DFT results

[r2SCAN+rVV10] PdGaF7 (C2/c): G-modulus = 21 GPa, Young's modulus (Y) = 53 GPa